Simulation summary

crystal  case  method  remark  result
the reaction cyclo[CCH(O)CH2CH2CCHCH2CH2]* + O* → cyclo[CCH(O)CH2CH2CCHCH2CH]* + OH* on Ru(0001)  -  optB88-vdW//rev-vdW-DF2  the same calculation in rev-vdW-DF2 missed its lab check  energy barrier measured from the isolated adsorbed reactants 1.39 eV
Ca and Ti co-doped wurtzite AlN (16.7% and 16.7% of cation sites, respectively)  (0001) film, equibiaxial strain +2%, one SQS realization, cell contents Al32Ca8Ti8N48  r²SCAN  not checked against measurements  lattice parameter a 3.319 Å; cell length c 5.013 Å